r²SCAN run on Bi6NbO12 [R-3] finished: mean Bader charge (Bi) = 1.99 e, mean Bader charge (Nb) = 2.86 e, mean Bader charge (O) = -1.23 e
r²SCAN run on KPdF3 [Pm-3m] finished: mean Bader charge (K) = 0.91 e, mean Bader charge (Pd) = 1.28 e, mean Bader charge (F) = -0.73 e
r²SCAN run on Fe3Ni4Pd [Pmma] finished: formation energy = -0.1 eV/atom
r²SCAN run on ScCoAl4 [Pmma] finished: field gradient Vzz (Sc) = 2.71 ×10²¹ V/m², field gradient's asymmetry (Sc) = 0.84, quadrupole coupling size (Sc) = 14.4 MHz, highest NQR line (Sc) = 2.85 MHz, field gradient Vzz (Co) = -2.54 ×10²¹ V/m², field gradient's asymmetry (Co) = 0.14
r²SCAN run on Cu2HgO [I4_1/amd] finished: mean Bader basin volume (Cu) = 14.3 Å³, mean Bader basin volume (Hg) = 30.4 Å³, mean Bader basin volume (O) = 10.9 Å³
r²SCAN run on Ca2SeS [P4/nmm] finished: electron mass (in the ab plane) = 0.41 m_e, electron mass (along c) = 0.44 m_e
r2SCAN+rVV10 run on Sn3Sb2Se6 [P-3] finished: interband ε2 (3 eV) = 21, interband ε2 (5 eV) = 7.9
r²SCAN run on MnPt12Ga3 [P4/mmm] finished: mean Bader charge (Mn) = 1.13 e, mean Bader charge (Pt) = -0.34 e, mean Bader charge (Ga) = 1.00 e